Within PBEsol, for the best-conducting or the mean polarisation, HfRh2Pd in P4/mmm (wavelength: 633, thickness: 10) (remark: above a zero of ε1 at 1.66 eV that is too damped to count) is found to have a ħω_p of the lowest plasmon (most conductive polarisation or polarisation average) of 9.81 eV.

Within r²SCAN+rVV10, for the best-conducting or the mean polarisation, MgCuGa in Pnma is found to have a ħω_p of the lowest plasmon (most conductive polarisation or polarisation average) of 14.01 eV.

KSrNi2N2 in Pmmm (wavelength: 633, thickness: 10) was studied in r²SCAN+rVV10, for the best-conducting or the mean polarisation, where its ħω_p of the lowest plasmon (most conductive polarisation or polarisation average) equals 3.75 eV and its photon energy at which the interband ε2 reaches 1 for the best-conducting or the mean polarization equals 1.85 eV.

Ca2PtCuP2 in P-6m2 was studied in r²SCAN+rVV10, for the best-conducting or the mean polarisation, where its ħω_p of the lowest plasmon (most conductive polarisation or polarisation average) equals 1.01 eV.

Na2SrPdBi4 in P4/nmm (wavelength: 633, thickness: 10) was studied in r²SCAN+rVV10, for the best-conducting or the mean polarisation, where its ħω_p of the lowest plasmon (most conductive polarisation or polarisation average) equals 3.94 eV.

Within r²SCAN, for the best-conducting or the mean polarisation, tI32-BaGe3 is found to have a ħω_p of the lowest plasmon (most conductive polarisation or polarisation average) of 12.53 eV.

Sr2TaReO6 in Fm-3m was studied in r²SCAN, for the best-conducting or the mean polarisation, where its ħω_p of the lowest plasmon (most conductive polarisation or polarisation average) equals 1.41 eV.

TaNbS in P4/nmm was studied in r²SCAN, for the best-conducting or the mean polarisation, where its ħω_p of the lowest plasmon (most conductive polarisation or polarisation average) equals 22.14 eV.

Within r²SCAN+rVV10, for the best-conducting or the mean polarisation, ZrSiSb in P4/nmm is found to have a ħω_p of the lowest plasmon (most conductive polarisation or polarisation average) of 17.72 eV.

SrTl5 in Cmmm (wavelength: 532, thickness: 10) was studied in PBEsol, for the best-conducting or the mean polarisation, where its ħω_p of the lowest plasmon (most conductive polarisation or polarisation average) equals 9.96 eV.

Within r²SCAN, for the best-conducting or the mean polarisation, Na3Au in P63/mcm is found to have a ħω_p of the lowest plasmon (most conductive polarisation or polarisation average) of 6.92 eV.

Within r²SCAN+rVV10, for the best-conducting or the mean polarisation, HfTiInC in P63mc is found to have a ħω_p of the lowest plasmon (most conductive polarisation or polarisation average) of 14.95 eV.